{"compound": "LiBaP", "space_group": "P4/nmm", "method": "hybrid DFT (HSE06)", "computed minimum vertical band gap [eV]": 0.856}
{"compound": "K2LiScBr6", "space_group": "I4/m", "method": "BEEF-vdW", "heat of formation [eV/atom]": -1.90}
{"compound": "InAl2BN4", "space_group": "P-42m", "system": "(001) biaxial strain, ε = +2%", "method": "PBEsol+D3(BJ)", "atomic volume [Å^3/atom]": 10.3}
{"compound": "ordered Mg0.25Cd0.75O", "space_group": "P-43m", "system": "+0.75% uniaxial deformation along [110]", "method": "hybrid DFT (HSE06)", "computed minimum vertical band gap [eV]": 1.808, "energy relative to the unstrained structure [meV atom⁻¹]": 0.197, "axial stress under uniaxial loading (tensile positive) [GPa]": 0.557}
{"compound": "OsInO4", "space_group": "P21/c", "method": "DFT (r2SCAN)", "remark": "doubtful: the cells may be in different spin or electronic states, so their differences needn't come from the stated change", "atomic volume [Å^3/atom]": 11.8}
{"compound": "SrCdAsI", "space_group": "R-3m", "system": "on the lattice of SrZnAsI", "method": "HSE06+D3(BJ)", "computed minimum vertical band gap [eV]": 2.150}
{"compound": "Mg3Se2Te", "space_group": "Imm2", "method": "DFT (PBEsol)", "CBM effective mass [mₑ]": 0.18}
{"compound": "ordered AgCl0.75Br0.25", "space_group": "Pm-3m", "method": "DFT (PBEsol)", "atomic volume [Å^3/atom]": 20.9}
{"compound": "Pb3CdSn2S6", "space_group": "Amm2", "method": "hybrid DFT (HSE06)", "heat of formation [eV/atom]": -0.50}
{"compound": "ordered Hg0.75Zn0.25Se0.25Te0.75", "space_group": "Pmm2", "system": "(001) biaxial strain, ε = +2.4%", "method": "r²SCAN+D4", "atomic volume [Å^3/atom]": 32.2}
{"compound": "CuAgHgSnSe2Te2", "space_group": "C2", "system": "+1.6% biaxial strain in the (010) plane, other dimensions held", "method": "DFT (PBEsol)", "computed band gap [eV]": 0.00}
{"compound": "W2AgCuAl8", "space_group": "P312", "method": "DFT (PBEsol)", "room-temperature resistivity [uOhm cm]": 123.5}
{"compound": "ordered Ga0.25Al0.75P0.5As0.5", "space_group": "Pmm2", "method": "hybrid DFT (HSE06)", "computed band gap [eV]": 2.15}
{"compound": "Cu2SbTe", "space_group": "Amm2", "method": "hybrid DFT (HSE06)", "heat of formation [eV/atom]": 0.00}
{"compound": "NaAuCdSiS2Se2", "space_group": "P1", "method": "TASK", "CBM effective mass [mₑ]": 0.35}
{"compound": "Lu2SiGeS2", "space_group": "P-4m2", "method": "MACE-MPA-0 (machine-learned potential)", "atomic volume [Å^3/atom]": 18.9}
{"compound": "CaCdH2O2F2", "space_group": "Pm", "method": "HSE06+BSE", "exciton binding energy (lowest direct state) [eV]": 1.115, "lowest dipole-allowed exciton energy [eV]": 3.944, "index of refraction at 589 nm (excitons included)": 1.652}
{"compound": "CuIn2", "space_group": "Fm-3m", "method": "PET-OMAD-S (machine-learned potential)", "vL (polycrystal) [km s⁻¹]": 3.571, "transverse elastic wave velocity in the polycrystal [km s⁻¹]": 1.817, "Debye temperature ΘD from the average sound velocity [K]": 222.1}
{"compound": "Be2Mg2STe3", "space_group": "Pmm2", "method": "PET-MAD-S 1.6 (machine-learned potential)", "atomic volume [Å^3/atom]": 25.2}
{"compound": "Pb2Sn3HgTe6", "space_group": "Cm", "method": "DFT (r2SCAN)", "average DOS within approximately ±0.4 eV of the Fermi level [states/eV per atom]": 0.283}
{"compound": "Ti2NAs", "space_group": "P63/mmc", "method": "PET-OMat-S (machine-learned potential)", "heat of formation [eV/atom]": -1.31}
{"compound": "Pd4AuSn", "space_group": "C2/m", "method": "rev-vdW-DF2", "computed band gap [eV]": 0.00}
{"compound": "NbSi2", "space_group": "Cmcm", "method": "PET-OMat-S (machine-learned potential)", "lowest zone-centre optic mode frequency (negative when imaginary) [1/cm]": 95.78}
{"compound": "TiNbRu3Ga", "space_group": "Amm2", "system": "-3% uniaxial deformation along [001]", "method": "DFT (PBEsol)", "average DOS within approximately ±0.2 eV of the Fermi level [states/eV per atom]": 0.222, "energy relative to the unstrained structure [meV atom⁻¹]": 11.18, "axial stress under uniaxial loading (tensile positive) [GPa]": -8.268}